First-principles data

Ga2V3N (P4_132) (cell and coordinates from the r²SCAN meta-GGA) was studied in r2SCAN+SOC + Boltzmann transport with a constant mean free path (remark: the same calculation in r2SCAN missed its lab check; a lower, magnetic state may exist; the mean Hall coefficient's sign depends on the scattering that is assumed), where its weak-field ordinary Hall coefficient at 295 K equals 1.76 ×10⁻¹⁰ m³/C.